{"formula": "ordered MoS1.5Se0.5", "sg": "Pmn21", "xc": "r2SCAN+rVV10", "remark": "doubtful: it includes the strain energy of another functional's geometry", "total energy with respect to the Pmm2-ordered phase [meV/atom]": -2.275}
{"formula": "ordered Cd0.5Zn0.5Se0.5Te0.5", "sg": "I-4m2", "xc": "PBE", "total energy with respect to the Pmm2-ordered phase [meV/atom]": 3.923}
{"formula": "ordered Ba0.5Sr0.5TiO3", "sg": "I4mm", "xc": "rSCAN", "remark": "doubtful: it includes the strain energy of another functional's geometry", "total energy with respect to the Pmm2-ordered phase [meV/atom]": 7.796}
{"formula": "Pb3PSb", "sg": "P2", "case": "P2 atomic arrangement", "xc": "WC", "remark": "doubtful: it includes the strain energy of another functional's geometry", "total energy with respect to the Pmm2-ordered phase [meV/atom]": 12.24}
{"formula": "Pb2ZrSnO6", "sg": "Amm2", "xc": "PBE", "total energy with respect to the Pmm2-ordered phase [meV/atom]": -8.630}
{"formula": "Al4PAs2Sb", "sg": "Pm", "xc": "PBE", "remark": "doubtful: it includes the strain energy of another functional's geometry", "total energy with respect to the Pmm2-ordered phase [meV/atom]": 5.799}
{"formula": "ordered Mg0.25Hg0.5Zn0.25Se", "sg": "P-4m2", "xc": "SevenNet-l3i5 (machine-learned potential)", "total energy with respect to the Pmm2-ordered phase [meV/atom]": 6.418}
{"formula": "Pb2SSe", "sg": "Fd-3m", "xc": "LDA", "remark": "doubtful: it includes the strain energy of another functional's geometry", "total energy with respect to the Pmm2-ordered phase [meV/atom]": -13.18}
{"formula": "ordered WS1.5Se0.5", "sg": "P2/m", "xc": "GFN1-xTB (tight binding)", "total energy with respect to the Pmm2-ordered phase [meV/atom]": 3.837}
{"formula": "YSc2AlN4", "sg": "Pmmm", "xc": "PET-OMat-S (machine-learned potential)", "total energy with respect to the Pmm2-ordered phase [meV/atom]": -52.72}
{"formula": "ordered Sc0.5In0.25Ga0.25N", "sg": "Pmmm", "xc": "WC", "remark": "doubtful: it includes the strain energy of another functional's geometry", "total energy with respect to the Pmm2-ordered phase [meV/atom]": 11.01}
{"formula": "LiNbSO", "sg": "Imm2", "xc": "PBEsol", "remark": "doubtful: it includes the strain energy of another functional's geometry", "total energy with respect to the Pmm2-ordered phase [meV/atom]": -90.12}
{"formula": "ordered Ba0.5Sr0.5ZrO3", "sg": "Fmm2", "xc": "MS2", "remark": "doubtful: it includes the strain energy of another functional's geometry", "total energy with respect to the Pmm2-ordered phase [meV/atom]": -11.51}
{"formula": "ordered BaHf0.5Ti0.5O3", "sg": "P4/mmm", "xc": "PBEsol", "remark": "doubtful: the cells may differ in a second way, such as a distortion that only some of them made, so their differences needn't come from the stated change", "total energy with respect to the Pmm2-ordered phase [meV/atom]": 5.297}
{"formula": "ordered In0.5Ga0.5As0.5Sb0.5", "sg": "Ima2", "xc": "PBEsol", "total energy with respect to the Pmm2-ordered phase [meV/atom]": 1.589}
{"formula": "Sc2AlInN4", "sg": "Fmmm", "xc": "PBEsol", "total energy with respect to the Pmm2-ordered phase [meV/atom]": 8.914}
{"formula": "ordered In0.75Al0.25P0.5As0.5", "sg": "Pmm2", "case": "Pm atomic arrangement", "xc": "r2SCAN", "total energy with respect to the Pmm2-ordered phase [meV/atom]": -2.683}
{"formula": "AlCd2AgTe4", "sg": "Pm", "xc": "PBEsol", "total energy with respect to the Pmm2-ordered phase [meV/atom]": -14.59}
{"formula": "ordered Sn0.75Ge0.25O2", "sg": "Cmmm", "xc": "SevenNet-l3i5 (machine-learned potential)", "total energy with respect to the Pmm2-ordered phase [meV/atom]": -10.84}
{"formula": "ZrPb2GeO6", "sg": "I4mm", "case": "Amm2 atomic arrangement with 100% mixed pairs", "xc": "vdW-DF-cx", "remark": "doubtful: it includes the strain energy of another functional's geometry", "total energy with respect to the Pmm2-ordered phase [meV/atom]": -45.48}
{"formula": "TaBa2ScO6", "sg": "P4/mmm", "case": "P4/mmm atomic arrangement with 67% mixed pairs", "xc": "r2SCAN+rVV10", "remark": "doubtful: it includes the strain energy of another functional's geometry", "total energy with respect to the Pmm2-ordered phase [meV/atom]": -38.25}
{"formula": "ordered GaAs0.25Sb0.75", "sg": "Amm2", "case": "Amm2 atomic arrangement with 42% mixed pairs", "xc": "vdW-DF", "remark": "doubtful: it includes the strain energy of another functional's geometry", "total energy with respect to the Pmm2-ordered phase [meV/atom]": 3.996}